Calculated properties

According to r2SCAN+rVV10, Sr2Cd2As3 in C2/m has a conduction-band density of states effective mass of 0.39 m_0, an electron effective mass in the lightest direction of 0.18 m_0, a maximum directional electron effective mass of 0.60 m_0, a CB to CB+1 separation ΔE at the CBM k-point of 0.88 eV, a m*_DOS,h of 0.98 m_0 and a minimum eigenvalue of the hole effective-mass tensor of 0.16 m_0.
At the r²SCAN level, PbNb3S6 in P63/mcm shows an optical transmission window width above the lowest-energy plasmon of 0.64 eV, a width of the energy window where the principal components of Re ε differ in sign of 0.15 eV, a C* of 1, a perceptual lightness L* of 66, a red–green coordinate a* of 0.00 and a b* value of 1.